First-principles data

PtAsS (P-6m2) was studied in r²SCAN, where its net moment equals 0.00 μB/atom.